DFT results

HSE06+BSE gives Li₂TaBiO₆ (R3, rhombohedral) (+1.5% shear strain between [0001] and [11-20]) an exciton binding energy (lowest direct state) of 0.452 eV, a reflectivity at 589 nm of 19.03 % and a n at 589 nm of 2.548. G0W0+BSE gives RbBrCl₂ (R3̄m, rhombohedral) (-1% biaxial strain in the (0001) plane) an exciton binding energy (lowest direct state) of 2.644 eV and an optical gap (lowest bright exciton) of 4.348 eV. HSE06+BSE gives potassium hexafluorogallate (K₃GaF₆) (I4/m, tetragonal) (on the lattice of K3AlF6) an exciton binding energy (lowest direct state) of 2.074 eV, an optical gap (lowest bright exciton) of 6.952 eV and a refractive index n at 589 nm with electron-hole interaction of 1.477. HSE06+BSE predicts that SrO2 (I4/mmm) (at 9 GPa) has an exciton binding energy (lowest direct state) of 1.322 eV and a refractive index n at 589 nm with electron-hole interaction of 1.900. HSE06+BSE predicts that C₆H₄F₄Br₂N₂ (P1̄, triclinic) has an exciton binding energy (lowest direct state) of 3.027 eV and an optical gap (lowest bright exciton) of 3.937 eV. HSE06+BSE gives C₅H₈F₄N₂O (C2/c, monoclinic) an exciton binding energy (lowest direct state) of 3.219 eV and a refractive index n at 589 nm with electron-hole interaction of 1.614. In experiments on Nb2O5 (B, C2/c), the refractive index is 2.64 (at 632.8 nm). HSE06+BSE gives Nb2O5 (C2/m) an exciton binding energy (lowest direct state) of 0.663 eV, an optical gap (lowest bright exciton) of 3.602 eV and a refractive index n at 589 nm with electron-hole interaction of 2.208. HSE06+BSE predicts that Ca₂Ti₂SnO₈ (C2/m, monoclinic) (+3% uniaxial strain along [001]) has an exciton binding energy (lowest direct state) of 1.053 eV, an optical gap (lowest bright exciton) of 3.823 eV and a refractive index n at 589 nm with electron-hole interaction of 2.155. When Na3ScF6 (β, P21/c) is measured, the refractive index is 1.368 (at 589 nm, in the basal plane). HSE06+BSE predicts that sodium hexafluoroscandate (Na₃ScF₆) (Fm3̄m, cubic) has an exciton binding energy (lowest direct state) of 2.106 eV, an optical gap (lowest bright exciton) of 5.979 eV, a strong optical absorption onset E_onset at 10 μm⁻¹ of 6.191 eV, a reflectivity at 589 nm of 3.769 % and a n at 589 nm of 1.482. HSE06+BSE predicts that NaYSSe (R3m, rhombohedral) has an exciton binding energy (lowest direct state) of 0.519 eV, an optical gap (lowest bright exciton) of 3.229 eV and a refractive index n at 589 nm with electron-hole interaction of 2.666. HSE06+BSE predicts that BaGeAs₂O₈ (C2/m, monoclinic) (-1.6% biaxial strain in the (001) plane) has an exciton binding energy (lowest direct state) of 0.744 eV, an optical gap (lowest bright exciton) of 4.377 eV, a reflectivity at 589 nm of 9.321 % and a n at 589 nm of 1.879. HSE06+BSE predicts that POBr3 (Pmn21) has an exciton binding energy (lowest direct state) of 2.550 eV and an optical gap (lowest bright exciton) of 3.269 eV.